- MgHgO2 (space group C2/c): r²SCAN-L hole mass (harmonic mean over directions) 1.194 m_e
- SrCoTeO$_{5}$ (space group No. 15), (110) face, 10.4 Å thick layer: DFT-r2SCAN surface energy 0.79 J/m²
- LaScO$_{2}$ (space group No. 12): MACE-MPA-0 (machine-learned potential) volume 19.7 Å³ per atom
- Ti$_{2}$Ga (space group No. 63), Hf$_\text{Ti}$ (next to 4 Ga and 8 Ti), substituted fraction x = 1/24: DFT-r2SCAN lattice constant a 3.044 Å, lattice constant b 14.00 Å, lattice constant c 4.576 Å, mean distance from the doped site to its 12 nearest neighbours 2.880 Å, change in volume per atom 0.993 %
- Ag$_{2}$Sn (space group No. 139), (100) face, 7.3 Å thick layer: PBEsol+D3 calculated band gap 0.00 eV
- InAl3P2As2 (space group P1), neutral P-on-Al antisite (site 3 of 3), 32-atom cell: TPSSh calculated widest gap near the Fermi level 0.840 eV, calculated gap between filled and empty levels 0.840 eV
- CoPt$_{2}$Pd (space group No. 123), (110) face, 3.8 Å thick layer: DFT-HSE06 (remark: doubtful: the run may have ended in a false, metastable or unconverged electronic or spin state) net magnetic moment 0.82 μB per atom
- Ge9C (space group Cm), (010) surface, 7.7 Å film: HSE03 ionization potential 4.82 eV
- Nb$_{4}$Cu$_{3}$ (space group No. 65), Co$_\text{Cu}$, substituted fraction x = 1/12: DFT-HSE06 density of states within about 0.4 eV of the Fermi level 0.716 states/eV per atom
- CaPdO$_{3}$ (space group No. 182), V$_\text{O}$ (q = 0), 30-site supercell: DD-r²SCANH calculated widest gap near the Fermi level 1.980 eV, calculated gap between filled and empty levels 1.980 eV
- Na$_{2}$Pd$_{3}$O$_{4}$ (space group No. 71): DFT-PBEsol lattice constant a 3.048 Å, lattice constant b 5.428 Å, lattice constant c 13.20 Å
- Cs$_{2}$TaF$_{2}$Br$_{4}$ (space group No. 12): r²SCAN+rVV10+SOC volume 31.4 Å³ per atom